Calculated properties

Task: estimate the LDA result for HfSn₂S₄Se₂ (Cm) (-2.4% isotropic strain within the (001) plane).
Answer: calculated E_g^dir 0.635 eV

Task: estimate the r2SCAN result for MgHfZrIn (P2/m).
Answer: volume 21.5 A^3/atom

Task: estimate the r2SCAN result for ordered Sr₂SBr₀.₅Cl₁.₅ (Cm).
Answer: directionally averaged hole effective mass (harmonic mean) 1.314 m₀

Task: estimate the r2SCAN result for CsK₂Br₃ (P3̄m1).
Answer: volume 40.0 A^3/atom